DFT (r2SCAN) gives a free-standing 2D crystal of SnBiSbTe<sub>4</sub> (R3m) (N = 2 layers) (remark: doubtful) an EA of 4.3 eV.
MS2 predicts that a free-standing 2D crystal of Tl<sub>4</sub>HF<sub>3</sub> (remark: doubtful) has an EA of 2.6 eV.
DFT (PBE) predicts that B1 AgCl (001) (film thickness 16.9 Å) has an EA of 4.5 eV. Experimentally, AgCl (Fm-3m) has an electron affinity of 3 eV.
DFT (PBEsol) predicts that AlSb (110) (film thickness 17.4 Å) has an EA of 4.3 eV. When it is measured, the electron affinity is 3.65 eV (single crystal, (110) face, photoelectric threshold minus gap).
PBE+D3 predicts that a free-standing 2D crystal of ordered InSe<sub>0.5</sub>S<sub>0.5</sub> (R3m) (N = 4 layers) (remark: doubtful) has an EA of 5.4 eV.
HSEsol predicts that the (110) surface of ZnSnSb2 (I-42d) (4.4 Å film) has an EA of 4.2 eV.
DFT (PBE) gives gamma-CuBr (110) (film thickness 6.1 Å) an EA of 4.0 eV.
DFT (PBEsol) gives Na<sub>2</sub>HCl (11-20) (R-3m) (film thickness 7.4 Å) an EA of 1.5 eV.
hybrid DFT (HSE06) predicts that a sheet of r-BN (R3m) (3 layers) (remark: doubtful) has an EA of 1.1 eV. As measured, BN (cubic, F-43m) has an electron affinity of -0.3 eV.
TPSS gives a free-standing 2D crystal of ordered In<sub>0.5</sub>Ga<sub>0.5</sub>Se (R3m) (N = 3 layers) (remark: doubtful) an EA of 4.8 eV.
DFT (PBEsol) predicts that the (11-20) surface of MgZnO2 (P3m1) (6.5 Å film) has an EA of 3.6 eV.
DFT (r2SCAN) gives ScTlS<sub>2</sub> (11-20) (P6<sub>3</sub>/mmc) (film thickness 3.7 Å) an EA of 3.1 eV.